{"compound": "monoclinic LiGeTe2", "space_group": "P2/m", "system": "(001) slab", "method": "r2SCAN+rVV10", "vacuum work function [eV]": 4.2}
{"compound": "cubic CaTiO3", "system": "(110) slab", "method": "r²SCAN", "surface formation energy [J/m2]": 0.9}
{"compound": "monoclinic FeVO4", "space_group": "Cc", "method": "HSE", "average altermagnetic splitting ⟨ΔE⟩ from HSE06 [eV]": 0.103}
{"compound": "monoclinic Cu4I3Br", "space_group": "Pm", "method": "r²SCAN", "calculated energy gap [eV]": 1.9}
{"compound": "rhombohedral LuSc3O6", "space_group": "R-3", "method": "r²SCAN", "magnetic moment per atom [μB per atom]": 0.0}
{"compound": "ThZrNbSb", "space_group": "P21/m", "method": "r²SCAN", "magnetic moment per atom [μB per atom]": 0.0}
{"compound": "CdPb2As2", "space_group": "R-3m", "method": "r2SCAN+rVV10", "cell volume per atom [A^3/atom]": 26}
{"compound": "tetragonal GaRuO4", "space_group": "I4_1md", "method": "r2SCANh", "calculated smallest direct band-gap energy Eg,dir [eV]": 1.22, "volumetric mass density [g/cm3]": 6.36, "energy relative to the most stable decomposition products [meV/atom]": 15}
{"compound": "tetradymite Bi2Te2S", "method": "r2SCAN+D4", "volumetric mass density [g/cm3]": 7.26, "energy relative to the most stable decomposition products [meV/atom]": -11, "lab value": "density = 7550 kg/m³, or 7.55 g/cm³ (tetradymite)"}
{"compound": "trigonal RbSr2AsI2", "space_group": "P-3m1", "method": "r²SCAN", "cell volume per atom [A^3/atom]": 40}
{"compound": "HfTe", "space_group": "I41md", "system": "(110) surface", "method": "r²SCAN", "vacuum work function [eV]": 3.5}
{"compound": "orthorhombic CaNi4O6", "space_group": "Cmcm", "method": "r2SCAN+U", "ΔHf [eV/atom]": -1.5}